DFT results

compound, case, functional, remark, isotropic ²⁷Al HFCC [MHz], ²⁷Al dipolar hyperfine coupling b (A∥ = a_iso + 2b) [MHz]
2H-AlN, "pair made of Zn substituting for Al and Hf substituting for Al (Zn_Al–Hf_Al), charge +1, spin 1/2, about Cs symmetry, nucleus: Al with 4 N at 1.87 to 1.90 Å, 1.9 Å from the atom with the most spin", DD-PBE0 on HSE06 geometries, the isotropic part lacks core polarization, -24.5, 1.09